Computed values

Hg2Zn7CdS4Se6 (Cm); DFT-HSE06 (remark: doubtful: it includes the strain energy of another functional's geometry); energy of mixing from HgZn4S2Se3 and HgCd4S2Se3 in the R3m structure: 6.465 meV/atom